Calculated properties

## Si(100)-(2×1), with one H on each dimer atom, etch step H(g) → H (on the site's own Si), with the surface's Ge-Si (the named bond) parted (the first reaction of H• near the Si-Ge back bond of (*Ge)(*Si)(*SiH)SiH; Ge in place of one of the site's Si neighbours), 1.18 nm² cell
r²SCAN+rVV10 results
product-state length of the new Si-H bond: 1.50 Å